DFT results

[r2SCAN] HfTa₇Ge₈As₇Se (P4mm, #99): bulk modulus B = 150 GPa
[Boltzmann equation in the hybrid HSE06] NiPd₂O₃ (Cccm, #66), temperature: 300: mode-averaged relative phonon linewidth ⟨Γ/ω⟩ (HSE06 + BTE, 300 K) = 0.52 %, ratio of coherences' conductivity κC to total lattice thermal conductivity at 300 K (Boltzmann equation, HSE06) = 0.94 %